At the MACE-MPA-0 (machine-learned potential) level, neutral Zr on the Bi site (ZrBi) in Al1 Bi2 Hf3 Zr3 (space group P-62m) (27-atom supercell, referenced to the pure elements) shows an E_form of 2.02 eV.
According to r²SCAN, the (100) surface of Fe4Co3Pd (space group I4/mmm) (9.6 Å film) has a computed E_gap of 0.00 eV.
At the GGA-PBEsol level, Cu substituting for Fe in FeAl2 (space group P4/mmm) (1 in 8) shows an a-axis lattice constant of 4.128 angstrom, a cell parameter along the c axis of 2.634 angstrom, an average bond length at the dopant site (10 nearest neighbors) of 2.506 angstrom and a change in cell volume per atom of 0.402 %.
At the r²SCAN level, Ag1 Cd1 S4 Tl1 Zn1 (space group I-4) shows a computed E_gap of 0.71 eV.